Formula	Symmetry	Functional	Result
As4LaP2Y5	C2/m, No. 12	r²SCAN	mean distance from La to its 6 nearest neighbours 2.986 Å; mean distance from Y to its 6 nearest neighbours 2.909 Å
LaY2PS2	P1	r²SCAN	mean distance from La to its 6 nearest neighbours 2.914 Å